the hcp Ru (20-21)[1-210] symmetrical tilt grain boundary containing W (replacing Ru, 4.18 solute atoms per nm²) was studied in DFT-r2SCAN, where its min. W-Ru interatomic distance, d_min equals 2.69 Å, its min. W-W interatomic distance, d_min equals 2.70 Å, its Bader charge of the W solute equals 0.71 e and its grain boundary expansion relative to the clean boundary, measured along the boundary normal equals 0.04 Å.